Formula	Symmetry	Case	Functional	Result
fluorite-type Al2Cu	-	-0.5% biaxial strain parallel to (111)	EAM (force field)	energy relative to the unstrained cell 0.666 meV/atom; mean in-plane stress, positive in tension -1.403 GPa
Cd2SSe	P4/mmm	-	DFT-PBEsol	density 6.599 g/cm³; mean distance to the nearest neighbour 2.763 Å; lattice constant a 3.908 Å; lattice constant c 5.533 Å; mean distance from the Cd site to its 6 nearest neighbours 2.765 Å
Cd3 Mg1 O6 Zn2	Cm	-	DFT-PBE	volume 14.4 Å³ per atom
MgBr2	R-3m	on the lattice of MgCl2	PET-MAD-S 1.6+D3(BJ) (machine-learned potential)	shear modulus (Hill average) 28.24 GPa; Young's modulus (Hill average) 73.39 GPa; elastic constant C11 112.3 GPa; elastic constant C12 41.24 GPa; elastic constant C13 36.58 GPa; elastic constant C33 97.37 GPa